Simulation summary

[r²SCAN] NbAl3 (space group I4/mmm), Rh on Nb's site, rich limits set by the pure elements or spontaneous vacancies, ignoring other compounds (remark: not checked against measurements): solution energy of Rh under Nb-rich conditions, relative to bulk Rh = 0.26 eV, solution energy of Rh under Al-rich conditions, relative to bulk Rh = -1.66 eV
[rev-vdW-DF2 on r2SCAN+rVV10 geometries] amorphous Nb2O5, one triplet O2 molecule, at one cell's lowest site, centred 2.68 Å from the nearest atom of the undisturbed glass, closest contact O to O 2.68 Å (remark: not checked against measurements; a learned potential made the glass; the search can miss sites where the gas takes an electron or reacts): incorporation energy relative to the isolated gas species (negative if bound) = 0.04 eV
[r²SCAN] IrSi (space group Pnma), antimony on the iridium site (remark: not checked against measurements): heat of solution of antimony (references: bulk Sb and bulk Ir) = 3.16 eV
[optB86b-vdW on r2SCAN geometries] AlIr (space group Pm-3m), molybdenum on the aluminum site (remark: not checked against measurements): heat of solution of molybdenum (references: bulk Mo and bulk Al) = 3.61 eV
[DD-PBE0 on r2SCAN geometries] amorphous ZrSiO4 with one added Mo atom, net charge +3, Fermi energy at midgap, cell average over ground-state sites (remark: not checked against measurements; a learned potential made the glass): solution energy (atomic Mo reference) = -4.68 eV
[optB86b-vdW on r2SCAN geometries] Ti5Si3 (space group P63/mcm), magnesium interstitial (remark: not checked against measurements): solution energy of Mg relative to bulk Mg = 2.58 eV
[r2SCAN+rVV10 on rescaled r2SCAN geometries] Os (space group P63/mmc), carbon interstitial, energetically preferred site, surrounded by 6 Os, C chemical potential set by diamond (remark: the same calculation in r2SCAN missed its lab check on heats of solution): solution energy without ZPE correction = 3.21 eV
[PBEsol on r2SCAN geometries] Ta4N5 (space group I4/m), vanadium on the tantalum site, chemical potentials bounded by the elemental phases or spontaneous vacancy formation, competing compounds not considered (remark: not checked against measurements): solution energy of V under Ta-rich conditions, relative to bulk V = 0.41 eV, solution energy of V under N-rich conditions, relative to bulk V = -2.42 eV
[PBEsol on r2SCAN geometries] HfC (space group Fm-3m), silver on the hafnium site, chemical potentials bounded by the elemental phases or spontaneous vacancy formation, competing compounds not considered (remark: not checked against measurements): solution energy of Ag under Hf-rich conditions, relative to bulk Ag = 6.72 eV, solution energy of Ag under C-rich conditions, relative to bulk Ag = 5.51 eV
[r²SCAN] Ti3SiC2 (space group P63/mmc), platinum interstitial (remark: not checked against measurements): solution energy of Pt relative to bulk Pt = -0.16 eV
[PBEsol on r2SCAN geometries] TiSi2 (space group Cmcm), antimony on the titanium site (remark: not checked against measurements): heat of solution of antimony (references: bulk Sb and bulk Ti) = 6.34 eV
[r²SCAN] an extra K atom in amorphous Zr41Si11N48, relaxed from the largest voids, mean over sites (remark: not checked against measurements; a learned potential made the glass): solution energy relative to bulk K = 0.82 eV
[PBEsol on r2SCAN geometries] Ta5N6 (space group P63/mcm), iridium on the nitrogen site (remark: not checked against measurements): dissolution energy of Ir with bulk Ir and N2 as reference states = 4.67 eV
[optB86b-vdW on r2SCAN geometries] IrO2 (space group P42/mnm), cobalt interstitial (remark: not checked against measurements): solution energy of Co relative to bulk Co = 2.59 eV
[r²SCAN] amorphous W4N with one added Nb atom, inserted into the largest voids, then relaxed, average over sites (remark: not checked against measurements; a learned potential made the glass): solution energy relative to bulk Nb = 0.33 eV
[r²SCAN] amorphous Y2O3 with one added La atom, net charge +3, Fermi energy at midgap, cell average over ground-state sites (remark: not checked against measurements; a learned potential made the glass; the glass settled further in some cells): solution energy relative to bulk La = -5.34 eV, solution energy (atomic La reference) = -9.27 eV